Computed values

1. S solute at the (10-13)[1-210] STGB in hcp Ru, substituting for Ru, 4.5 solute atoms per nm²: PBEsol + Landauer transport (remark: the same calculation in r2SCAN missed its lab check on pure metals' clean boundaries; may not be converged) additional specific resistance due to the solute 0.277 fΩ m², resistance-area product 0.598 fΩ m², mean electron reflection probability 51.1 %, Landauer conductance per unit area 0.8548 ×10¹⁵ S/m²
2. Mg-doped rocksalt ZnS with 50% of the cation sites substituted, stress-free, one quasi-random Zn24Mg24S48 cell: PBEsol (remark: not checked against measurements) a-axis lattice parameter 5.104 Å
3. MgO (space group Fm-3m), Li on Mg's site next to Na on Mg's site, charge 0, spin 1, about C2v symmetry, nucleus: Mg with 6 O at 2.03 to 2.13 Å, 2.03 Å from the atom with the most spin, mean of 2 alike: r²SCAN on HSE06 geometries (remark: HSE06, which gave the structure, may spread the hole too far) ²⁵Mg nuclear quadrupole coupling constant -3.92 MHz, site spin magnetisation (Voronoi-cell integration) -0.004 electrons
4. tetragonal SrTiO3, Ag_Ti, charge 0, spin 1/2, about C1 symmetry, nucleus: Ti with 6 O at 1.87 to 2.05 Å, 3.96 Å from the atom with the most spin, mean of 2 alike: DD-PBE0 on HSE06 geometries (remark: not checked against measurements; this charge is never the stable one; some of the distortion may be the host's own) e²qQ/h of ⁴⁷Ti -20.7 MHz